When a surface Al atom (bonded to 5 O; 1.5 Å below the adsorbate-free surface's top heavy atom) beside intact adsorbed hexafluoroacetylacetone (enol) on clean α-Al2O3(0001) (adsorbed at an areal density of 0.73/nm²) is calculated with r2SCAN ΔSCF on r2SCAN+rVV10 geometries (remark: its lab check passed, but had no case like this; its calibration, in a metal, may not carry over; at best metastable, as a reacted form is lower; a bond of the surface opens), the core-level Al 2p3/2 binding energy (from the vacuum level of the adsorbate-free surface, calibrated to one measured line) is 78.98 eV.